Computed values

YbGa in Pm-3m, no. 221, (1 1 0) slab, 10.0 Å thick by MS-PBEl (remark: doubtful: it includes the strain energy of another functional's geometry) => surface energy γ 0.8 J m-2
Ir4Mg3Si in Fmmm, no. 69 by PBEsol => mean atomic volume 14 Å^3/atom
Pd4NiCuSn2 in Pmmm, no. 47, neutral tin on the palladium site (Sn_Pd) (site 1 of 3), 32-atom cell, μ_i = μ_i(pure element) by PBEsol => defect formation energy 1.5 eV
GeSiCSn in Pmm2, no. 25, (1 0 0) slab, 16.2 Å thick by HSE06 (remark: doubtful: it includes the strain energy of another functional's geometry) => surface energy γ 0.6 J m-2
PdCu4 in C2/m, (010) surface, 7.3 Å film by r2SCAN+rVV10 => surface energy γ 2.0 J m-2
HfTa5Mn6 in Cmmm, no. 65 by PET-OMat-S (machine-learned potential) => softest optical mode frequency at q = 0 (negative if unstable) 90.40 cm⁻¹
Au2Zn2In in I4/mmm, no. 139 by HSE06 => computed electronic band gap 0.0 eV
TlPdF3 in Pm-3m, no. 221, neutral thallium on the palladium site (Tl_Pd), 40-atom cell, μ_i = μ_i(pure element) by r2SCAN+SOC => defect formation energy -1.2 eV
SrSnS2 in Cm, no. 8, (0 1 0) slab, 11.7 Å thick by LDA => computed minimum vertical band gap 1.461 eV
TiCrIrZn in F-43m, no. 216, (1 1 0) slab, 4.3 Å thick by r2SCAN (remark: doubtful) => average DOS within approximately ±0.2 eV of the Fermi level 0.684 states/eV per atom, spin polarisation in the vicinity of the Fermi level -29.13 %, maximum local spin moment 3.569 μ_B
Na2ZnTiSSe3 in Cm, no. 8 by r2SCAN0 => computed electronic band gap 2.6 eV
SrLaZn2Si2 in P-3m1, no. 164, (11-20) slab, 8.4 Å thick by HSE06 => work function 3.2 eV
TiCu2Ge in P4/mmm, neutral Ti vacancy, 32-atom cell by r2SCAN => average outward breathing displacement of the defect's nearest neighbours -0.067 Å, largest displacement of a host atom 0.092 Å
α-GeTe in R3m, Ti substituting for Ge, 1 in 16 by r2SCAN => ΔE_sub -0.9 eV
Mn2CoGe in P4/mmm, no. 123, neutral nitrogen at an interstitial site (N_i), 32-atom simulation cell by HSE06 => total spin moment m_s of the cell 69.28 μ_B, maximum local spin moment 3.641 μ_B
Zr2WTiTe8 in C2/m, no. 12 by r2SCAN+rVV10 => average DOS within approximately ±0.4 eV of the Fermi level 0.524 states/eV per atom
KSrBr3 in Cmcm, no. 63, (1 1 0) slab, 12.6 Å thick by HSE06 => electron affinity (EA) 2.2 eV
Au4In7Bi in P-43m, no. 215, neutral gold interstitial (Au_i), 24-atom cell, μ_i = μ_i(pure element) by r2SCAN => defect formation energy 1.0 eV
Sr2MgPd4Si3 in P-4m2, no. 115, neutral silicon on the palladium site (Si_Pd) (site 1 of 3), 40-atom cell, μ_i = μ_i(pure element) by SevenNet-l3i5 (machine-learned potential) => defect formation energy 0.9 eV
hexagonal Laves phase YbOs2, strontium substitutional on ytterbium (Sr_Yb), 1 in every 12 substituted by PBEsol => average DOS within approximately ±0.4 eV of the Fermi level 2.797 states/eV per atom
lapieite (CuNiSbS3), (0 1 0) slab, 3.7 Å thick by vdW-DF2 => electron affinity (EA) 5.3 eV
Ti2Ag in I4/mmm, no. 139, hafnium substitutional on silver (Hf_Ag), 1 in every 9 substituted by r2SCAN => a-axis length 2.924 Å, length of lattice vector c 12.13 Å, average of the 12 shortest interatomic distances from the doping site 2.946 Å, relative change in volume per atom 1.193 %
TaW2MoSe8 in Cm, neutral W vacancy (site 1 of 2), 24-atom cell, from the pure elements by r2SCAN+D3(BJ)-ATM => defect formation energy 4.7 eV
TlCuBiCl6 in C2, no. 5 by r2SCAN => ΔE_f -1.0 eV per atom